Computed values

At the r2SCAN level, aluminum nitride (P6_3mc) (WZ, [10-10] compression, other σij = 0) shows an interatomic distance of the most elongated Al-N neighbor pair at 0% strain in compression of 1.899 angstrom, an interatomic distance of the most elongated Al-N neighbor pair at 0.8% strain in compression of 1.898 angstrom, an interatomic distance of the most elongated Al-N neighbor pair at 2% strain in compression of 1.896 angstrom, an interatomic distance of the most elongated Al-N neighbor pair at 4% strain in compression of 1.894 angstrom, an interatomic distance of the most elongated Al-N neighbor pair at 6% strain in compression of 1.891 angstrom and an interatomic distance of the most elongated Al-N neighbor pair at 8% strain in compression of 1.889 angstrom.